Calculated properties

We ran PBE on RbAgSe (No. 194) and found that its magnetic moment per atom is 0.00 μ_B/atom.